DFT results

PBEsol predicts that monoclinic CdBiP [C2, No. 5] (same cell size and shape as CdSbP) has a N(E) within ~0.2 eV of E_F of 0.062 states/eV per atom.
PBEsol gives cubic CaPdAu4 [F-43m, No. 216] a lowest zone-center optical phonon frequency (negative if imaginary) of 33.05 cm⁻¹.
HSE06 gives Gd3Ag2Al [P4/mmm] a calculated E_gap of 0.00 eV.
r2SCAN gives Ba4N2HBr [R-3m] (+1.5% biaxial strain in the (0001) plane, other dimensions held) an average nearest-neighbor distance of 2.922 Å, a distance from bromine to the closest atom in its first coordination shell of 3.471 Å and a longest Br bond length in the first coordination shell of 3.471 Å.
PET-OMAD-S (machine-learned potential) predicts that rhombohedral Mg7S2Se3Te2 [R3m, No. 160] has a bulk modulus K of 43 GPa.
SCAN predicts that orthorhombic TaPt2Cu [Pmmm, No. 47] has a N(E) within ~0.2 eV of E_F of 0.419 states/eV per atom and a Fermi-surface average of v_F of 6.532 10⁵ m/s.
HSE06 gives monoclinic Pb5SnS6 [C2/m, No. 12] an avg. distance from Pb to its 6 NNs of 2.980 Å.
rVV10 predicts that monoclinic PtTeCl2 [P2_1/m, No. 11] has an enthalpy of formation of -0.59 eV per atom.
PBEsol gives tetragonal WPtRu [P4/nmm, No. 129] (remark: without LO-TO splitting) a highest optical phonon frequency at Γ of 284 cm⁻¹.
HSE06 predicts that K2SrSnTe4 [I-42m] has an enthalpy of formation of -1.06 eV per atom.
PET-OMat-S (machine-learned potential) gives Rh2Sn3Ge [Fmm2] an isotropic shear modulus μ (Hill approximation) of 40.83 GPa, an E_Hill of 109.2 GPa, a VRH Poisson's ratio of 0.337, a longitudinal acoustic velocity (polycrystalline average) of 4.275 km s⁻¹, an isotropic aggregate V_S of 2.118 km s⁻¹ and a θ_D from elastic constants of 263.9 K.
r2SCAN predicts that CsIF [I4/mmm] has a m_h* (harmonic average over directions) of 1.520 m₀.
HSE06 gives monoclinic GaNbO4 [C2/m, No. 12] ((010) plane strained biaxially by +1.5%) a calculated E_gap of 5.22 eV.
TM predicts that monoclinic CaPbGa2O5 [Cm, No. 8] (remark: doubtful: the cell isn't fully relaxed) has a m_h* (harmonic average over directions) of 1.335 m₀ and a ΔH_mix relative to Ca2Ga2O5 (Ima2) and Pb2Ga2O5 (Ima2) of 15.30 meV per atom.
r2SCAN gives trigonal BaFeTeO6 [P312, No. 149] (remark: doubtful: the cells may be in different spin or electronic states, so their differences needn't come from the stated change) a calculated E_gap of 0.00 eV.
DD-r²SCANH predicts that orthorhombic AtBr3 [Cmc2_1, No. 36] has a calculated E_gap of 1.50 eV.